According to RPBE//rev-vdW-DF2, an adlayer of atomic C on Al-terminated Ni2Al3(10-11) (1.21 nm² cell) (remark: not checked against measurements) has a mean energy of formation per adsorbate from CH4(g) and H2(g) at 0.8 per nm² of 1.38 eV and a mean energy of formation per adsorbate from CH4(g) and H2(g) at 4.1 per nm² of 1.81 eV.